{"compound": "Ba3In2", "space_group": "C2/c", "method": "r2SCAN+rVV10", "density [g/cm³]": 5.19, "energy above competing phases [meV/atom]": -5, "cohesive energy [eV/atom]": 2.90, "states at Fermi level [per eV per atom]": 0.67}
{"compound": "Zn₁₆Se₁₅Br", "space_group": "Cm", "method": "r2SCANh", "density [g/cm³]": 5.14, "energy above competing phases [meV/atom]": 68}